Simulation summary

trigonal CsFeMo2O8 (P-3m1, trigonal), neutral vacant Mo site, 36-atom cell by PBEsol+DMFT (remark: not the ground state) => largest lasting moment of a d shell in the paramagnet 4.636 μB, largest instantaneous moment of a d shell 4.673 μB
orthorhombic CaMn2NP (Cmcm, orthorhombic), (100) facet, 5.3 Å film by DFT (r2SCAN) => surface energy 1.42 J/m2
monoclinic Mg2Zn4S3Se3 (Pm, monoclinic), neutral Zn interstitial, 24-atom cell by mBJ => theoretical widest gap near the Fermi level 1.467 eV, theoretical gap between filled and empty levels 1.008 eV
tetragonal calcium sulphate (I41/a, tetragonal), neutral O interstitial, 24-atom cell by PBE0 => theoretical widest gap near the Fermi level 7.757 eV, theoretical gap between filled and empty levels 7.757 eV
monoclinic LiPrO2 (P21/c, monoclinic), (010) facet, 6.0 Å film by DFT (PBEsol) => surface energy 0.91 J/m2
scheelite-type yttrium orthovanadate, substitutional In on the vanadium site, 1 in 4 by DD-r²SCANH (remark: doubtful) => theoretical widest gap near the Fermi level 2.598 eV [experimental value: undoped YVO4 (I41/amd): band gap = 3.5 eV (host of activated phosphor)]
tetragonal Mg9InSn2 (P4/mmm, tetragonal), substitutional Zn on the In site, 1 in 4 by r²SCAN+SOC (remark: doubtful: it includes the strain energy of another functional's geometry) => substitution energy 0.49 eV
hexagonal GaAl2C (P63/mmc, hexagonal) by GAM => density of states within about 0.2 eV of the Fermi level 0.253 states/eV per atom
tetragonal calcium silicon nitride (I-42d, tetragonal) by DD-r²SCANH => theoretical widest gap near the Fermi level 6.217 eV, theoretical gap between filled and empty levels 6.217 eV [experimental value: CaSiN2 (orthorhombic, Pbca): optical gap = 4.16 eV (powder, diffuse reflection spectrum)]
hexagonal MgLa3AlS7 (P63, hexagonal), substitutional As on the S site (site 3 of 3), 1 in 14 by DFT (r2SCAN) => net spin moment of the cell 1 μB, largest spin moment on one atom 0.386 μB
orthorhombic Mg2Rh (Cmcm, orthorhombic) by HSE12 => density of states within about 0.4 eV of the Fermi level 0.218 states/eV per atom
monoclinic AuGaS2 (Cc, monoclinic) by hybrid DFT (HSE06) => shortest distance between two atoms 2.295 Å